First-principles data

## the reaction Ru(CH2CHCH2)2(cod)* → Ru(CH2CHCH2)2* + cod* on Ru(0001), cod: 1,5-cyclooctadiene
optB88-vdW//rev-vdW-DF2 results
remark: the same calculation in rev-vdW-DF2 missed its lab check; it probably has a faster way to split; only an estimate, as no saddle converged
activation barrier from the adsorbed reactant: 1.64 eV
energy of the transition state relative to the gas-phase reactant: 0.18 eV

## CoB (Pnma)
rev-vdW-DF2 results
highest phonon frequency, without LO-TO splitting: 751 cm-1
zero-point energy: 0.075 eV/atom
vibrational entropy at 298 K per mole of formula units: 30.9 J/(mol K)

## amorphous SiO$_2$ surface bearing 4.1 OH groups per nm², Mo(CO)6 adsorbed on a full inhibitor layer of butyl(dimethylamino)dimethylsilane (bound by SiMe2(nBu)(NMe2) + H* → SiC6H15* + C2H7N; 2.1 per nm²), less one molecule per cell,, in-plane cell area 1.45 nm²
r2SCAN+rVV10 results
remark: not checked against measurements; one patch of a glass that a learned potential made; the slab has a lower form
molecular adsorption energy (negative if bound): -0.59 eV

## pristine C54 TiSi$_2$(001), Cl atom (bonded to Ta) of intact adsorbed TaCl5, surface concentration Γ = 0.64 nm⁻²
r2SCAN on r2SCAN+rVV10 geometries results
remark: the thin slab distorts; the surface is metastable, as it has a lower form; at best metastable, as a reacted form is lower
Bader charge of Cl (ground state): -0.62 e

## free-standing (001) slab of polar orthorhombic (Pca21) Hf$_{0.5}$Zr$_{0.5}$O$_2$ with 3 cation layers, polar c axis, alternating Hf/Zr planes, 1 × (F⁻ added to the positive face, O → F on the negative face) per 26 Å² surface cell
r2SCAN+rVV10 results
remark: not checked against measurements
surface stress along the cell's 5.04 Å edge (positive if tensile): 1.56 N/m
surface stress perpendicular to the cell's 5.04 Å edge (positive if tensile): -0.63 N/m
magnitude of the shear surface stress along the cell's 5.04 Å edge: 1.21 N/m

## YNi4B (P6/mmm), (10-11) top surface, current in that plane and perpendicular to [-12-10], single crystal with fully diffuse surfaces
r2SCAN + a Boltzmann size-effect model results
remark: not checked against measurements; its bulk resistivity comes from a calculation that missed its lab check
square-wire resistivity at 295 K (5 nm wide): 44.0 μΩ cm
square-wire resistivity at 295 K (10 nm wide): 29.3 μΩ cm
square-wire resistivity at 295 K (20 nm wide): 21.9 μΩ cm

## adsorbate-free monoclinic ZrO$_2$($\bar{1}$11) surface, ordered monolayer of the thiol C4H10S (R-SH → RS* + H*, R = butyl, H* on a surface anion), areal density 2.25 nm⁻², 1-molecule supercell
rev-vdW-DF2 results
remark: this kind of calculation missed its lab check
monolayer thickness (from the uncoated surface's top atom to the molecules', not counting H): 2.9 Å

## thermal atomic layer deposition of Mo$_3$Si on the silicon-terminated (110) surface of Mo$_3$Si from Mo(N(CH$_3$)$_2$)4, SiHCl$_3$ and H$_2$ pulsed in that order, doses: 10 Pa for 2 s then 100 Pa for 10 s then 100 Pa for 10 s, with 5 s purges
a mean-field microkinetic model on r2SCAN+rVV10//rev-vdW-DF2 (worse than guessing on published processes) results
remark: this model missed its lab check; growth from the precursor alone may be false; the model has no sink for the precursor's carbon, so any that stays limits growth; some by-products' volatility is assumed; saturation is unsure, as dense layers rebuild the surface; no growth of Mo3Si, with solid C favoured; that may be false, as this functional puts deposition too far uphill; not yet steady
net Mo growth per cycle (100 °C): 0.14 atoms/nm²
net Si growth per cycle (100 °C): 0.28 atoms/nm²

## gaseous GeF4(py), name: tetrafluoro(pyridine)germanium
PBE0-D3(BJ)//ωB97X-D3(BJ) results
remark: not checked against measurements
vertical ionization energy: 10.80 eV
adiabatic ionization energy (the cation is in loosely held pieces): 9.59 eV
vertical electron affinity: 0.66 eV
adiabatic electron affinity: 1.39 eV
anion vertical detachment energy: 1.96 eV

## Al$_{0.75}$Sc$_{0.25}$N (wurtzite), Zr content 6.25% of cation sites, compensating cation vacancies 2.08% of cation sites, 0 GPa, Al$_{32}$Sc$_{12}$Zr$_3$N$_{48}$ quasirandom supercell, single configuration
DFT-LDA results
remark: the same calculation in r2SCAN+rVV10 missed its lab check
electromechanical coupling kt²: 24.1 %

## wurtzite (B4) ZnO with a bare (10$\bar{1}$0) surface, Hf atom (in C4H12HfN2; bonded to 2 N, and to 3 O of the surface) of the adsorbed product of the step Hf(NMe2)3* → Hf(NMe2)2* + NMe2* (earlier: Hf(NMe2)4 dissociates at its bond to NMe2), surface concentration Γ = 0.75 nm⁻²
HSE06 ΔSCF on r2SCAN+rVV10 geometries results
remark: not checked against measurements; the product may have lower forms; less sure for a transition metal in a compound
core-level Hf 4f7/2 binding-energy shift (relative to Hf bonded to 4 N in gaseous Hf(NMe2)4): 1.39 eV

## InGaZnO$_4$ (amorphous), O atom (bonded to 2 In, 1 Ga and 1 Zn; 3.78 Å from the defect) at interstitial H (charge -1; as H on metal; nearest metals Zn at 1.8 Å, Ga at 1.8 Å, In at 2.1 Å, In at 2.7 Å and Zn at 3.1 Å)
r2SCAN meta-GGA results
remark: such values missed their lab check; a learned potential made the glass; usually not the lowest form at this charge
quadrupole coupling C_Q of ¹⁷O: -1.59 MHz
field-gradient asymmetry η: 0.41

## B interstitial segregant at the (112)[1$\bar{1}$0] symmetrical tilt grain boundary in C11b-type MoSi$_2$, most energetically favourable site, 1 impurity atom per 0.82 nm²
r2SCAN meta-GGA results
shortest B-Mo distance from the solute: 2.17 Å
shortest B-Si distance from the solute: 2.24 Å
Bader charge of the B solute: -0.64 e
Voronoi volume of the B solute: 11.1 Å³

## aqueous conversion of [Sr(C2H6O7P2)(H2O)5] (square antiprismatic, singlet, ligand bound by 1 alcohol OH and 2 phosphoryl O, protonated at coordinated alcohol O and phosphoryl O ×2) to [Sr(C2H6O7P2)(H2O)7] (capped square antiprismatic, singlet, ligand bound by 1 alcohol OH and 1 phosphoryl OH, protonated at coordinated alcohol O, coordinated phosphoryl O and phosphoryl O), balanced by liquid water; ligand, in any protonation state: 1-hydroxyethane-1,1-diphosphonate
ωB97M-V/SMD//B3LYP-D4 with no outer waters results
remark: not checked against measurements
standard Gibbs energy change at 25 °C: 20.9 kJ/mol

## amorphous 5:1:3 indium-gallium-zinc oxide, Zn atom (bonded to 5 O at 2.01 to 2.21 Å), defect-free, melt-quenched sample 1
r2SCAN with semicore states results
remark: such values missed their lab check; a learned potential made the glass
quadrupole coupling C_Q of ⁶⁷Zn: 15.0 MHz

## CH$_3$CCH adsorbed on Si-terminated MnP-type RhSi(011) (axes b < a < c)
RPBE//rev-vdW-DF2 results
remark: the same calculation in rev-vdW-DF2 missed its lab check on binding energies
harmonic free energy of adsorption at 10 Pa (200 °C): 0.07 eV
harmonic free energy of adsorption at 10 Pa (300 °C): 0.34 eV
harmonic free energy of adsorption at 10 Pa (400 °C): 0.61 eV